Calculated properties

Task: estimate the r²SCAN result for Sn4Ga6PdCuCa6 (No. 189) (remark: doubtful).
Answer: mixing energy relative to Ca3PdGa3Sn2 and Ca3CuGa3Sn2 in the P-62m structure -4.142 meV/atom